cubic MgHg3Se4 (P-43m, #215), Ag interstitial defect by the study of a defect (r2SCAN+rVV10, against HSE06's band edges) => formation energy of the defect with the Fermi level at mid-gap, under growth conditions that favour it 0.20 eV, interstitial E_f at EF = Eg/2 (elemental chemical potential) 0.20 eV